Simulation summary

At the DFT-HSE06 level, PbCd3Se2TeS in Fmm2 shows a calculated bandgap energy of 1.5 eV.
At the DFT-PBEsol level, a Vac_Ir⁰ center in InIrO₄ in I4₁md, no. 109 (24-site supercell) shows a DOS near E_F (about ±0.4 eV) of 0.558 states/eV per atom.
At the r2SCAN+D3(BJ) level, AlNaSi(100) surface in P4/nmm, no. 129 (film thickness 12.3 Å) (remark: doubtful: it includes the strain energy of another functional's geometry) shows an E_surf of 0.8 J/m^2.
According to DFT-r2SCAN, Si₁₅Cl in R3̄m, no. 166 (two solute atoms near each other) (remark: doubtful: it includes the strain energy of another functional's geometry) has a pair interaction energy (negative = attractive) of -2.421 eV.
According to DFT-PBEsol, a Si_Bi center in BiPd₆La in P4/mmm, no. 123 (1 in every 4 substituted) has a DOS near E_F (about ±0.4 eV) of 0.354 states/eV per atom.
According to WC, a (101̄1)-oriented film of Zn₂LaAs₂ (~10 Å thick, indexed on the ordered crystal's axes, outermost Zn replaced by Li) has a DOS near E_F (about ±0.2 eV) of 0.191 states/eV per atom.
According to DFT-r2SCAN, a Sr_Y center in yttrium tetraboride in P4/mbm, no. 127 (1 in every 8 substituted) has an energy of substitution of 1.5 eV.
According to DFT (LDA), NiTi₂(101) surface in I4/mmm, no. 139 (film thickness 14.2 Å) (remark: doubtful: it includes the strain energy of another functional's geometry) has an E_surf of 2.6 J/m^2.
At the DFT-PBEsol level, MnNi2Ga3 in P4/mmm shows a frequency of the lowest Γ-point optical mode (negative values denote imaginary frequencies) of 100.4 cm-1.
According to rMS-RPBEl, an Ag_Te⁰ center (site 2 of 2) in BiAg₅Te₆ in C2/m, no. 12 (36-atom supercell, referenced to the pure elements) (remark: doubtful: it includes the strain energy of another functional's geometry) has a formation energy E_f of 0.6 eV.
According to DFT-PBEsol, the (110) surface of Hf5ZrCo4 in P4/mmm (4.4 Å film) has a workfunction of 3.8 eV.
At the PET-MAD-S 1.6 (machine-learned potential) level, BiSbV₂O₈ in I4̄, no. 82 shows a maximum zone-centre vibrational frequency of the computational cell of 772.6 cm-1.